DFT results

r2SCAN predicts that HgNb2O6 [Pbcn] has a volumetric mass density of 6.95 g/cc, an energy relative to competing phases of 5 meV atom⁻¹ and an atomisation energy per atom of 5.72 eV per atom.
r2SCAN+D4 gives YCI [C2/m] a volumetric mass density of 5.07 g/cc, an energy relative to competing phases of -13 meV atom⁻¹ and an electronic density of states at the Fermi level N(EF) of 0.34 per eV per atom.
r2SCAN+rVV10 predicts that orthorhombic Bi₂Se₃ has a volumetric mass density of 7.65 g/cc, an energy relative to competing phases of 11 meV atom⁻¹ and an atomisation energy per atom of 3.07 eV per atom. Experimentally, Bi2Se3 (R-3m) has a density of 7.51 g/cm³ (298 K) and a cohesive energy of 2.62 eV per atom (heats of formation).
r2SCAN gives MgHf5N5 [C2/m] a volumetric mass density of 12.01 g/cc, an energy relative to competing phases of 98 meV atom⁻¹, an atomisation energy per atom of 6.87 eV per atom and an electronic density of states at the Fermi level N(EF) of 0.24 per eV per atom.
r2SCAN predicts that ScGa₂ [Cmmm] has a volumetric mass density of 5.78 g/cc, an energy relative to competing phases of 50 meV atom⁻¹, an atomisation energy per atom of 3.81 eV per atom and an electronic density of states at the Fermi level N(EF) of 0.40 per eV per atom.
r2SCAN gives BaSrZr₂O₆ [I4mm] a volumetric mass density of 5.73 g/cc, an energy relative to competing phases of 28 meV atom⁻¹ and an atomisation energy per atom of 6.79 eV per atom.
r2SCANh predicts that Ca₇CuPd₈Te₈O₄₈ [P1̄] has a volumetric mass density of 5.47 g/cc and an energy relative to competing phases of 13 meV atom⁻¹.
r2SCAN predicts that Gd₃RuO₇ [Cmc2₁] has a volumetric mass density of 7.84 g/cc, an energy relative to competing phases of -9 meV atom⁻¹ and an atomisation energy per atom of 6.44 eV per atom.
r2SCAN+rVV10 predicts that ErBiO₃ [R3c] has a volumetric mass density of 9.31 g/cc and an energy relative to competing phases of 40 meV atom⁻¹.
r2SCAN+rVV10 predicts that NaMgSb [P4/nmm] has a volumetric mass density of 3.47 g/cc, an energy relative to competing phases of -123 meV atom⁻¹ and an atomisation energy per atom of 2.56 eV per atom.
r2SCAN predicts that Hf₁₆F [P3̄m1] (no spin) has a volumetric mass density of 13.12 g/cc, an atomisation energy per atom of 6.27 eV per atom and an electronic density of states at the Fermi level N(EF) of 0.70 per eV per atom.
r2SCAN predicts that AuCu3-type UAl₃ has a volumetric mass density of 6.72 g/cc, an energy relative to competing phases of -36 meV atom⁻¹, an atomisation energy per atom of 4.34 eV per atom and an electronic density of states at the Fermi level N(EF) of 0.50 per eV per atom. Measurements on it find a density of 6.7 g/cm³ (AuCu3 type, X-ray density).
r2SCAN predicts that FeRh₃ [I4/mmm] has a volumetric mass density of 11.24 g/cc, an energy relative to competing phases of 38 meV atom⁻¹, an atomisation energy per atom of 5.33 eV per atom and an electronic density of states at the Fermi level N(EF) of 0.92 per eV per atom.
r2SCAN gives NaZr3N4 [Cmmm] a volumetric mass density of 6.03 g/cc, an energy relative to competing phases of 33 meV atom⁻¹, an atomisation energy per atom of 6.32 eV per atom and an electronic density of states at the Fermi level N(EF) of 0.15 per eV per atom.
r2SCAN gives NaTbSi₂O₆ [P1̄] a volumetric mass density of 3.94 g/cc and an energy relative to competing phases of 1 meV atom⁻¹.
r2SCAN predicts that ZnAl₂GeN₄ [Pmn2₁] has a volumetric mass density of 4.73 g/cc, an energy relative to competing phases of -3 meV atom⁻¹ and an atomisation energy per atom of 4.95 eV per atom.
r2SCAN+rVV10 predicts that Ag₄TeSe₅ [P1̄] has a volumetric mass density of 6.98 g/cc, an energy relative to competing phases of 56 meV atom⁻¹ and an atomisation energy per atom of 2.89 eV per atom.
r2SCAN gives Co₂CuGe₂ [Pmma] a volumetric mass density of 8.62 g/cc, an energy relative to competing phases of 25 meV atom⁻¹, an atomisation energy per atom of 4.28 eV per atom and an electronic density of states at the Fermi level N(EF) of 0.41 per eV per atom.
r2SCAN gives W₂Tc₃Al [P4/mmm] a volumetric mass density of 12.90 g/cc, an energy relative to competing phases of -38 meV atom⁻¹, an atomisation energy per atom of 6.65 eV per atom and an electronic density of states at the Fermi level N(EF) of 0.37 per eV per atom.
r2SCAN+U gives orthorhombic YVO₃ a volumetric mass density of 5.53 g/cc.
r2SCAN+rVV10 predicts that Cs₂GaF₅ [Pnma] has a volumetric mass density of 5.04 g/cc, an energy relative to competing phases of -5 meV atom⁻¹ and an atomisation energy per atom of 4.24 eV per atom.
r2SCAN+rVV10 predicts that HoAgTe₂ [P4̄2₁m] has a volumetric mass density of 7.58 g/cc and an energy relative to competing phases of 0 meV atom⁻¹. As measured, HoAgTe2 (tetragonal, AgGdTe2 type) has a density of 7.6 g/cm³ (X-ray).
r2SCAN gives Ni₂CuSi₄ [R3̄m] a volumetric mass density of 5.28 g/cc, an energy relative to competing phases of 31 meV atom⁻¹, an atomisation energy per atom of 4.83 eV per atom and an electronic density of states at the Fermi level N(EF) of 0.23 per eV per atom.
r2SCAN predicts that U₂Pt₂In [P4₂/mnm] (no spin) has a volumetric mass density of 15.43 g/cc, an atomisation energy per atom of 5.50 eV per atom and an electronic density of states at the Fermi level N(EF) of 1.592 per eV per atom.